hydroxylated monoclinic HfO2(-111), with 2.3 terminal OH and 2.3 bridging OH per nm², C atom (bonded to 4 C) of intact adsorbed dicobalt hexacarbonyl tert-butylacetylene, coverage 0.76 per nm² by r2SCAN ΔSCF on r2SCAN+rVV10 geometries (remark: not checked against measurements; less sure, as electrons probably drifted into a level that the hole pulls down) => core-level C 1s binding-energy shift (relative to C bonded to 4 C in gaseous CCTBA) -0.07 eV, final-state (screening) part of the C 1s shift (relative to C bonded to 4 C in gaseous CCTBA) -0.69 eV
hydroxyl-covered (0001) face of alpha-Al₂O₃ bearing 15.3 bridged OH groups per square nanometre, C atom (in a molecule with no bond to the surface; bonded to 2 N) of intact adsorbed 1,3-dimethylimidazol-2-ylidene, adsorbate coverage of 0.73 per nm² by r2SCAN ΔSCF on r2SCAN+rVV10 geometries (remark: not checked against measurements) => C 1s XPS shift relative to C bonded to 2 N in IMe vapor -0.23 eV, initial-state part of the C 1s shift (relative to C bonded to 2 N in gaseous IMe) 0.63 eV, final-state (screening) part of the C 1s shift (relative to C bonded to 2 N in gaseous IMe) -0.86 eV